crystal & system & method & remark & result \\
\hline
Al_3 supported on CH$_3$-passivated Si(111), every top-layer Si atom capped by a single CH$_3$ & lowest-energy non-flat-lying structure & r2SCAN+rVV10 & - & shortest intracluster Al–Al distance 2.50 Å; shortest bond length to surface H 3.06 Å; Bader net charge on the supported cluster (positive = electron-deficient) 0.04 e; sum of the Hirshfeld spin moments of the cluster atoms 0.9 μ_B; cluster–support adhesion energy, E$_{adh}$ (gas-phase cluster fixed in the adsorbed geometry as reference, positive for binding) 0.28 eV \\
a 6-atom Al cluster on 4H-SiC(0001), with one H on each top Si atom & lowest heaped or upright form & r2SCAN+rVV10 & - & shortest intracluster Al–Al distance 2.55 Å; shortest bond length to surface H 2.76 Å; Bader net charge on the supported cluster (positive = electron-deficient) 0.10 e; sum of the Hirshfeld spin moments of the cluster atoms 0.0 μ_B; cluster–support adhesion energy, E$_{adh}$ (gas-phase cluster fixed in the adsorbed geometry as reference, positive for binding) 0.53 eV \\
a 4-atom Al cluster on bare TiN(111), ending in Ti & lowest heaped or upright form & DFT (PBEsol) & the program warned about an electronic state; the slab's magnetism may be an artefact & shortest intracluster Al–Al distance 2.55 Å; shortest bond length to surface Ti 2.64 Å; Bader net charge on the supported cluster (positive = electron-deficient) -1.20 e; sum of the Hirshfeld spin moments of the cluster atoms 0.0 μ_B; cluster–support adhesion energy, E$_{adh}$ (gas-phase cluster fixed in the adsorbed geometry as reference, positive for binding) 9.19 eV \\